amorphous Si50B44Al6 oxide by r2SCAN meta-GGA (remark: a learned potential made the glass) => static dielectric constant 3.72
amorphous Si oxynitride with 49% N by r2SCAN with HSE06's shift (remark: a learned potential made the glass) => calculated optical band gap (Tauc) 5.04 eV, real part of the refractive index at 633 nm 1.754
amorphous Hf0.52Zr0.31Ta0.17Ox by r2SCAN with HSE06's shift (remark: a learned potential made the glass) => calculated optical band gap (Tauc) 4.97 eV, real part of the refractive index at 633 nm 2.130
amorphous As–Te–Se (50 at.% As, 26 at.% Te and 24 at.% Se) by r2SCAN+rVV10 (remark: a learned potential made the glass) => dens. 4.924 g/cm^3, tensile modulus 18.7 GPa, average coordination number 2.51, avg. bond length 2.536 angstrom, ΔE_form 0.0597 eV atom⁻¹
amorphous Hf0.48Al0.21Ge0.19Zr0.12Ox by r2SCAN meta-GGA (remark: a learned potential made the glass) => static dielectric constant 16.0
amorphous Hf0.69Nb0.31Ox by r2SCAN with HSE06's shift (remark: a learned potential made the glass) => calculated optical band gap (Tauc) 4.22 eV, real part of the refractive index at 633 nm 2.154
amorphous Sn0.49Zn0.26In0.15Mg0.1Ox by r2SCAN meta-GGA (remark: a learned potential made the glass) => static dielectric constant 14.3
amorphous Si52Al30Y18 oxynitride with 34% N by HSE06 hybrid DFT (remark: a learned potential made the glass) => calculated band gap (tail states included) 4.30 eV
amorphous Hf0.68Ti0.22Sc0.1Ox by r2SCAN with HSE06's shift (remark: a learned potential made the glass) => calculated optical band gap (Tauc) 4.32 eV, real part of the refractive index at 633 nm 2.178
amorphous Sn–Ge–Sb–Se (15 at.% Sn, 13 at.% Ge, 22 at.% Sb and 50 at.% Se) by r2SCAN with HSE06's shift (remark: a learned potential made the glass) => real part of the refractive index at 1550 nm 4.110
amorphous Hf0.3Zr0.3Ta0.28Ti0.12Ox by r2SCAN meta-GGA (remark: a learned potential made the glass) => static dielectric constant 20.2
amorphous In0.47Sn0.31Si0.22Ox by r2SCAN meta-GGA (remark: a learned potential made the glass) => static dielectric constant 13.3
amorphous B-Al-O-N (cation ratio B:Al = 63:37, N/(N+O) = 0.24) by r2SCAN+rVV10 (remark: a learned potential made the glass) => dens. 2.457 g/cm^3, tensile modulus 100 GPa, avg. CN of cations 3.58, avg. bond length 1.605 angstrom, ΔE_form -2.31 eV atom⁻¹
amorphous As–Sb–Te–Se (12 at.% As, 19 at.% Sb, 38 at.% Te and 31 at.% Se) by r2SCAN with HSE06's shift (remark: a learned potential made the glass; this method failed a lab check: Tauc gap, between like materials) => calculated optical band gap (Tauc) 0.885 eV
amorphous Co74B17Hf9 by r2SCAN meta-GGA (remark: a learned potential made the glass) => dens. 9.467 g/cm^3, average coordination number 12.1, avg. bond length 2.477 angstrom, ΔE_form -0.0448 eV atom⁻¹
Ni–Zn glass (65 at.% Ni and 35 at.% Zn) by r2SCAN meta-GGA (remark: a learned potential made the glass) => dens. 8.704 g/cm^3, average coordination number 12.2, avg. bond length 2.521 angstrom, ΔE_form -0.0207 eV atom⁻¹